First-principles data

crystal; case; functional; remark; N 1s BE (vs. E_vac of the adsorbate-free surface, one-point calibration to experiment) [eV]; N 1s BE shift from the substrate signal [eV]; N 1s XPS shift due to initial-state effects, measured from the substrate's own peak [eV]; N 1s XPS shift due to final-state effects, measured from the substrate's own peak [eV]
(0001)-oriented β-Si₃N₄ with surface concentrations of 6.0 × 10¹⁴ NH₂/cm² and 6.0 × 10¹⁴ NH/cm²; "N atom (in Cl2H3N2Si; bonded to H, N and Si) of the adsorbed product of the step N-SiCl3* + N2H4 → N-SiCl2(NHNH2)* + HCl (earlier: SiCl4 binds at N-H and loses Cl as HCl), coverage = 0.67/nm2"; r2SCAN ΔSCF on r2SCAN+rVV10 geometries; "its lab check passed, but had no case like this; the product may have lower forms"; 403.98; 3.56; 2.49; 1.07